First-principles data

r2SCAN gives orthorhombic WReCo2B2 (tungsten rhenium cobalt boride) in Pmn2_1, no. 31 a net magnetization of 0.00 μB/atom.
r2SCAN predicts that rhombohedral Mg5O3 (magnesium oxide) in R-3m, no. 166 has a net magnetization of 0.00 μB/atom.
r2SCAN gives orthorhombic TlPr2MnTe5 (thallium praseodymium manganese telluride) in Pbam, no. 55 (remark: 4f moments left out; the magnetic order is undecided) a net magnetization of 0.44 μB/atom.
r2SCAN+rVV10 predicts that trigonal ScB3S6 in P321, no. 150 has a net magnetization of 0.00 μB/atom.
r2SCAN+U gives Bi2Mn3O9 in I23 a net magnetization of 0.64 μB/atom.
r2SCAN predicts that hexagonal CsLiMgBr4 (cesium lithium magnesium bromide) in P6_3, no. 173 has a net magnetization of 0.00 μB/atom.
r2SCAN predicts that YAuRu2O6 in Cmcm has a net magnetization of 0.00 μB/atom.
r2SCAN gives monoclinic Ba6Si (barium silicide) in P2_1/m, no. 11 (remark: the magnetic order is undecided) a net magnetization of 0.06 μB/atom.
r2SCAN predicts that rock-salt VC in Fm-3m has a net magnetization of 0.00 μB/atom.
r2SCAN gives orthorhombic Y2TiN2 (yttrium titanium nitride) in Cmm2, no. 35 a net magnetization of 0.02 μB/atom.
PBE0 gives low cristobalite (silica) a net magnetization of 0.00 μB/atom.
r2SCAN+rVV10 predicts that orthorhombic FeGeS2 in Pnma, no. 62 has a net magnetization of 0.00 μB/atom.